First-principles data

## Ru(acac)2(CO)$_2$* → Ru(acac)(CO)$_2$* + acac* on Ru(0001) with 15.7 Zn nm⁻² preadsorbed, 1.59 nm² cell, acac: acetylacetonate
optB88-vdW//rev-vdW-DF2 results
remark: the same calculation in rev-vdW-DF2 missed its lab check on clean surfaces' barriers; DFT didn't follow the whole path; it binds differently on the clean surface; the clean surface's value is doubtful
transition-state energy relative to that on the clean surface, both referenced to the gas phase: 2.41 eV

## surface reaction Mo((CH$_3$)$_3$CN)2(N(CH$_3$)$_2$)2* -> Mo(CH$_3$C(CH$_2$)(CH$_3$)N)((CH$_3$)$_3$CN)(N(CH$_3$)$_2$)2* + H* on CH$_3$/Mo(110) at 5.7 CH$_3$ per nm², slab area 1.75 × 10⁻¹⁴ cm² per cell
rev-vdW-DF2 results
remark: this method missed its lab check on clean surfaces' barriers; getting through the layer probably has a higher barrier; it binds differently on the clean surface
transition-state energy relative to that on the clean surface, both referenced to the gas phase: 4.02 eV